Simulation summary

hybrid DFT (HSE06) predicts that Hf substituting for Mg in rock-salt MgO (charge +1, spin 1/2, about D4h symmetry, nucleus: Mg with 6 O at 2.08 to 2.14 Å, 3.02 Å from the atom with the most spin, mean of 4 alike) (remark: the isotropic part lacks core polarization) has an isotropic HFCC of magnesium-25 of 0.71 MHz and a ²⁵Mg axial hyperfine parameter b (A∥ = a + 2b) of -0.19 MHz.